DFT results

At the r2SCAN+rVV10 level, a shorted capacitor of tetragonal (P4mm) PbTiO3 (001) between Pt(001) electrodes (17 cation planes thick, ending in PbO, fcc Pt strained to fit the film, abrupt single-domain model) (remark: not checked against measurements) shows an out-of-plane electric field E_film (negative if opposed to the polarization P) of -1.2 MV/cm.
At the vdW-DF-cx level, the hcp Ru(0001) / one sheet of graphene / fcc Rh(111) junction (layers from the bottom up, 13:16:13 surface unit cells, at most 0.8% strain, close-packed rows turned 14° then 14° layer by layer, zigzag rows for the sheet) (remark: the same calculation in r2SCAN missed its lab check; an idealized interface; a layer is distorted or partly rebuilt) shows a work of adhesion (between the lower Ru and the graphene) of 1.57 J/m² and a work of adhesion (between the graphene and the upper Rh) of 1.40 J/m².